First-principles data

Zr on Ti's site in rutile TiO2 [P42/mnm] (charge 0) was studied in r²SCAN, where its mean Bader charge on 6 O atoms at 2.1 Å from the defect centre equals -1.21 e, its mean Bader charge on 2 Ti atoms at 3.0 Å from the defect centre equals 2.33 e, its mean Bader charge on 4 O atoms at 3.5 Å from the defect centre equals -1.18 e and its mean Bader charge on 3 O atoms at 3.6 Å from the defect centre equals -1.17 e.